intermetallic HfTaCo<sub>2</sub> (Fm-3m, #225) was studied in GGA-PBEsol (remark: metallic, and in good metals electrons carry most of the heat), where its Debye-averaged speed of sound equals 2.25 km/s, its max. P-wave velocity V<sub>P</sub> over all directions equals 4.52 km/s, its speed of the slowest acoustic mode in its slowest direction equals 1.93 km/s, its longitudinal acoustic impedance of the polycrystalline aggregate equals 60.9 MRayl and its amorphous limit of the lattice thermal conductivity at room temperature from the Cahill model equals 0.73 W/(m K).
Within r²SCAN, Au3Cd4 (I-43d) is found to have a ΔE<sub>f</sub> of -0.17 eV per atom.
intermetallic Ba<sub>2</sub>Pd<sub>4</sub>GaSn (Pmm2, #25) was studied in r²SCAN, where its V/N equals 24.8 Å³ per atom.
SrCdSbH (P4/nmm, #129) was studied in r²SCAN, where its D<sub>calc</sub> equals 5.74 g cm⁻³, its decomposition energy (negative if stable) equals 15 meV per atom and its cohesive energy (E<sub>coh</sub>) equals 2.60 eV per atom.
Within r²SCAN, intermetallic TmMg<sub>5</sub>Tl<sub>3</sub> (I4mm, #107) (remark: 4f moments left out) is found to have a net magnetic moment μ of 0.03 μB per atom.
Within r²SCAN, ZnMn<sub>4</sub>S<sub>5</sub> (zinc manganese sulfide) (Imm2, #44) is found to have a theoretical minimum direct band gap of 2.44 eV.
Co<sub>4</sub>Be<sub>3</sub>As (cobalt beryllium arsenide) (Cmmm, #65) was studied in r²SCAN, where its D<sub>calc</sub> equals 7.53 g cm⁻³, its cohesive energy (E<sub>coh</sub>) equals 4.35 eV per atom and its Fermi-level density of states equals 0.209 per eV per atom.
intermetallic GdRh<sub>2</sub>Al<sub>3</sub> (P6/mmm, #191) was studied in r²SCAN, where its V/N equals 17.2 Å³ per atom.